DFT results

formula	system	method	remark	log₁₀ of the equilibrium fractional surface coverage of the undissociated molecule at 250 °C, reactions excluded
amorphous SiO2 with 4.1 OH per nm²	H2 adsorbed on a full inhibitor layer of bis(dimethylamino)dimethylsilane (bound by SiMe2(NMe2)2 + H* → SiC4H12N* + C2H7N; 2.1 per nm²), 1.45 nm² cell, gas at 10 Pa	transition-state theory on HSE06-D3(BJ)//r²SCAN+rVV10	r2SCAN+rVV10 missed its lab check on layers' densities and losses; one patch of a glass that a learned potential made; the slab has a lower form	-8.4